{"formula": "ethylene glycol adsorbed on hydroxylated α-Al2O3(0001), with 15.3 bridging OH per nm²", "case": "coverage 0.73 per nm², intact", "xc": "HSE06-D3//r2SCAN+rVV10", "remark": "not checked against measurements", "E_ad (negative values indicate attraction to the surface) [eV]": -0.99}
{"formula": "wurtzite GaN", "case": "antimony atom occupying a nitrogen lattice site (Sb_N), charge +1, spin 1/2, about C1 symmetry, nucleus: Ga with 4 N at 1.92 to 1.95 Å, 4.98 Å from the atom with the most spin", "xc": "HSE06", "remark": "the isotropic part lacks core polarization", "Fermi contact term for ⁶⁹Ga [MHz]": 16.3, "⁶⁹Ga anisotropic hyperfine parameter b (A∥ = a + 2b) [MHz]": 3.50}
{"formula": "SiHOC(CH3)(CHC(CH3)(O))* → SiOC(CH3)(CHC(CH3)(O))* + H* on the Si-terminated PtSi(011) surface (b < a < c)", "xc": "RPBE//rev-vdW-DF2", "activation energy from the adsorbed reactant [eV]": 0.52}
{"formula": "amorphous HfO2 surface bearing 6.7 OH groups per nm²", "case": "reaction Hf(NMe2)4 → HfC8H24N4(H)* (in which the surface's O-H bond parts, with what it took from the surface in brackets; Hf(NMe2)4 = tetrakis(dimethylamido)hafnium) at a full inhibitor layer of aniline (bound by aniline + OH* → C6H6N* + H2O; 4.2 per nm²), less one molecule per cell,, 1.19 nm² cell", "xc": "optB88-vdW//r2SCAN+rVV10", "remark": "not checked against measurements; one patch of a glass that a learned potential made", "energy change of reaction from isolated reactants to adsorbed products [eV]": -1.54}
{"formula": "initially bare anatase TiO2(101), after replacing 5.2 O per nm² by S", "case": "reaction O(surface) + 1/2 S2(g) → S(surface) + 1/2 O2(g), 1.16 nm² cell", "xc": "rev-vdW-DF2//r2SCAN+rVV10", "remark": "not checked against measurements", "ΔE_r averaged over coverage from 0 to this value [eV]": 1.89}
{"formula": "bare C54-TiSi2(001)", "case": "reacted InMe3 (split into C2H6In (on Si and Ti) and CH3 (on Si)), coverage 0.64 per nm²", "xc": "r2SCAN on r2SCAN+rVV10 geometries", "remark": "the thin slab distorts; the surface is metastable, as it has a lower form; other products may be lower", "WF after adsorption [eV]": 3.62}
{"formula": "diamond(111), with one H on each top C atom", "case": "reaction C-H* + MoO2Cl2 → C-MoO2Cl* + HCl (ligand exchange on a hydrogen-ended surface), 0.88 nm² cell", "xc": "r2SCAN+rVV10", "zero-point energy correction to the activation energy from the adsorbed state [eV]": -0.19, "zero-point energy correction to the transition-state energy relative to the separated reactants [eV]": -0.18, "ZPE contribution to the adsorption energy of the precursor state before reaction [eV]": 0.00, "zero-point correction to ΔE_rxn, from the separated reactants to the separated products [eV]": -0.18}
{"formula": "a-GaZnO (Ga:Zn = 5:1)", "case": "O atom (bonded to 3 Ga at 1.85 to 1.90 Å), defect-free, quenched sample 1", "xc": "r2SCAN with semicore states", "remark": "such values missed their lab check; a learned potential made the glass", "¹⁷O quadrupolar coupling constant C_Q [MHz]": 6.35}
{"formula": "one Cr atom on free-standing monolayer 1H-WS2 with two S vacancies, one in each face and as close as they can be", "xc": "rev-vdW-DF2 on r2SCAN+rVV10 geometries", "remark": "the same calculation in r2SCAN+rVV10 missed its lab check", "−ΔE_ads at the most stable site, relative to the free atom [eV]": 2.43, "transition-state energy for penetration relative to the free atom [eV]": 0.45, "energy at the most stable site relative to an adatom on the pristine sheet [eV]": -1.36, "saddle-point energy for permeation through the sheet, relative to an adatom on the pristine sheet [eV]": 1.52}
{"formula": "atomic Si adsorbed on Si-terminated hexagonal MoSi2(10-11)", "xc": "r2SCAN+rVV10//rev-vdW-DF2", "remark": "the same calculation in rev-vdW-DF2 missed its lab check", "formation energy (reference species: SiH4(g), H2(g)) [eV]": -0.62}
{"formula": "Sr-doped wurtzite Zn0.67Mg0.33O with Sr on 4.17% of cation sites", "case": "stress-free, one quasi-random Zn30Mg16Sr2O48 cell, single domain", "xc": "HSE06", "remark": "the same calculation in r2SCAN+rVV10 missed its lab check", "piezoelectric modulus d33 [pm/V]": 14.4, "piezoelectric modulus d31 [pm/V]": -6.4, "piezoelectric modulus d15 [pm/V]": -9.4, "d33,f (clamped film, along c) [pm/V]": 7.51}
{"formula": "gas-phase dissociation InMe(NMe2)⁻ → In(NMe2) + CH3⁻", "xc": "ωB97M-V//ωB97X-D3(BJ)", "remark": "not checked against measurements", "D(0 K) [eV]": 2.39}
{"formula": "rhombohedral AlF3", "case": "chromium atom occupying an aluminum lattice site (Cr_Al), with the pure elements as reservoirs", "xc": "r2SCAN with HSE06 band edges", "remark": "not checked against measurements", "midgap formation energy [eV]": 3.17, "ground-state defect charge for E_F − E_V = E_g/2 [e]": 0.00}
{"formula": "gas-phase reaction GeEt4 → GeEt3 + Et", "xc": "PBE0-D3(BJ)", "DH_298 (bond dissociation enthalpy) [kJ/mol]": 307.9, "entropy change of the reaction at 298 K and 1 bar [J/(mol K)]": 207}
{"formula": "Cr-doped wurtzite AlN with Cr on 8.33% of cation sites", "case": "stress-free, one quasi-random Al44Cr4N48 cell, lowest unconstrained path found for polarization reversal in 48 formula units", "xc": "r2SCAN+rVV10", "cell volume per cation at the saddle point [Å^3]": 21.38, "axial ratio c/a at the transition state": 1.613, "calculated VBM–CBM gap (at the transition state) [eV]": 0.39}
{"formula": "the aqueous oxidation of the Si-Ge bond of Si(OSiH3)2(GeH3)-GeH3 (a cluster model of SiGe under its native oxide) by peracetic acid", "case": "3 further explicit waters, etchant at 1 mol/L, multistep oxidation", "xc": "ωB97M-V/SMD//B3LYP-D4", "remark": "this method missed its lab check", "ΔG of the reactant complex vs. separated reactants (25 °C) [kJ/mol]": 24.6, "ΔG(separated reactants → intermediate adduct) at 25 °C [kJ/mol]": 61.3, "Gibbs energy of the second transition state relative to the separated reactants (Ge-O forms, Si-Ge breaks, O-O breaks and 2 H transfers, 25 °C) [kJ/mol]": 79.4, "relative free energy of the product complex (PC) at 25 °C, with the sum of the isolated reactants set to zero [kJ/mol]": -454.2}
{"formula": "organosilicate glass (SiCOH) with one methyl group to three Si (modelled as Si30C10O55H30)", "case": "reaction Si-O + H2 → Si-H + H-O of one molecule with one Si-O bond, at one 1.6 Å bond picked as typical, with the attacked Si bonded to 4 O, and the leaving O to 2 Si at an angle of 164° to the bond, at the transition state", "xc": "r2SCAN+rVV10", "remark": "the glass is a bond-switching model", "q_Bader(attacked Si) [e]": 3.22, "partial charge (Bader) on the leaving O [e]": -1.54, "net atomic charge of the molecule's attacking H from Bader analysis [e]": -0.63, "q_Bader(transferred H) [e]": 0.58}
{"formula": "interstitial F in amorphous In-Zn oxide (In:Zn = 1:2)", "case": "at a site where it rests at charge -1 as a fluoride ion, with F bonded to Zn at 1.97 Å, Zn at 2.05 Å, Zn at 2.40 Å, Fermi level at the conduction band minimum, against ½F2", "xc": "HISS", "remark": "a learned potential made the glass; not checked against measurements; one site in one model", "defect formation energy, q = -1 [eV]": -3.55}
{"formula": "interstitial H in amorphous In-Ga-Zn oxide (In:Ga:Zn = 2:3:1)", "case": "charge -1, with H bonded to Zn at 1.62 Å, Ga at 1.87 Å, and 2.42 Å from the nearest O", "xc": "r2SCAN", "remark": "a learned potential made the glass; this method's wavenumbers just missed their lab check", "highest-frequency H vibrational mode (harmonic) [1/cm]": 1612, "Bader charge of H [e]": -0.48}
{"formula": "non-crystalline InGaZnO4", "case": "O atom (neighbours Ga at 1.83 Å (which has 4 O), Ga at 1.90 Å (3 O), In at 2.27 Å (6 O); 4.88 Å from the defect) at an O vacancy holding one H (charge 0; as H on metal; the missing O was bonded to 2 Ga and 1 Zn; nearest metals Ga at 1.9 Å, Zn at 2.5 Å, Ga at 2.9 Å, Ga at 3.0 Å and In at 3.6 Å)", "xc": "r2SCAN", "remark": "a learned potential made the glass; this form is never the stable one in HSE06", "atomic s spin population ρ_s in the PAW sphere [electrons]": 0.003, "p spin population ρ_p inside the atom's PAW sphere [electrons]": 0.058}
{"formula": "HF on the 2×1 reconstructed Si(100) surface terminated by one H per dimer atom", "case": "coverage 0.85 per nm², intact", "xc": "rev-vdW-DF2//r2SCAN+rVV10", "remark": "not checked against measurements", "E_ad (negative values indicate attraction to the surface) [eV]": -0.19}
{"formula": "aqueous-phase deprotonation [RuO2(H2O)4]²⁺ → [RuO2(OH)(H2O)2]⁺ + H⁺ + H2O", "xc": "ωB97M-V/C-PCM//B3LYP-D4 with no outer waters and a literature proton hydration energy", "remark": "the same calculation in ωB97M-V/SMD missed its lab check; a closed shell was kept, though an open one is lower", "pKa (25 °C)": -18.6}
{"formula": "Mo2 N1", "sg": "I4_1/amd", "case": "randomly placed Al atoms on Mo sites, 12.0 per 100 lattice sites, or 18% of the Mo sites, atoms at rest, averaged over directions", "xc": "PBEsol + Kubo-Greenwood", "remark": "not checked against measurements; the perfect host distorts too; even the perfect host changes shape in PBEsol, so it may not keep this structure", "ρ_res [μΩ·cm]": 137, "ρ_res/c (c = defect concentration) [μΩ cm per % of sites]": 11}
{"formula": "adsorbed Ta monomer on TiN(111) precovered with one monolayer of O in the positions of the next N atoms", "xc": "RPBE", "remark": "the same calculation in r2SCAN+rVV10 missed its lab check on barriers; an idealized termination", "hopping diffusion barrier E_hop along the lowest-barrier direction [eV]": 1.022}